Calculated properties

solid Ni(tBu-dad)2, molecular crystal, space group P21/c | rev-vdW-DF2 (remark: this method missed its lab check on differences between like compounds; probably too high, as the crystal has no thermal expansion or disorder) | sublimation entropy at 298 K and 1 bar: 225 J/(mol K)
solid Pd(C8H11O2)2 (C8H11O2 has SMILES CC(=O)C1=C([O-])CCCC1), molecular crystal of Pbca symmetry, primitive cell containing 4 formula units | rev-vdW-DF2 (remark: this method missed its lab check on differences between like compounds; probably too high, as the crystal has no thermal expansion or disorder) | sublimation entropy at 298 K and 1 bar: 246 J/(mol K)
Er(iPr-guan)3(s), molecular solid, P-1, 2 f.u. per primitive cell | rev-vdW-DF2 (remark: this method missed its lab check on differences between like compounds; probably too high, as the crystal has no thermal expansion or disorder) | sublimation entropy at 298 K and 1 bar: 256 J/(mol K)
ZnBr2 sublimation as Zn2Br4 vapor (2 formula units per gas molecule), framework phase, space-group symmetry I41/acd, 16 f.u. in the primitive cell | rev-vdW-DF2 (remark: this method missed its lab check on differences between like compounds; probably too high, as the crystal has no thermal expansion or disorder) | sublimation entropy at 298 K and 1 bar: 219 J/(mol K)
HgI2 sublimation, layer lattice, sp. gr. P42/nmc, primitive-cell Z = 2 | rev-vdW-DF2 (remark: this method missed its lab check on differences between like compounds; probably too high, as the crystal has no thermal expansion or disorder; the volume may be wrong, to judge by measurements) | sublimation entropy at 298 K and 1 bar: 153 J/(mol K)
sublimation Ga2(C4H7O3)2(Me)4(s) → Ga2(C4H7O3)2(Me)4(g) (C4H7O3 has SMILES COC(=O)C(C)[O-]), crystal type: molecular, space group: P21, formula units per primitive cell: 2 | rev-vdW-DF2 (remark: this method missed its lab check on differences between like compounds; probably too high, as the crystal has no thermal expansion or disorder) | sublimation entropy at 298 K and 1 bar: 258 J/(mol K)
solid Fe(C5H4Br)2 (C5H4Br has SMILES Brc1ccc[cH-]1), crystal type: molecular, space group: P21, formula units per primitive cell: 2 | rev-vdW-DF2 (remark: this method missed its lab check on differences between like compounds; probably too high, as the crystal has no thermal expansion or disorder) | sublimation entropy at 298 K and 1 bar: 207 J/(mol K)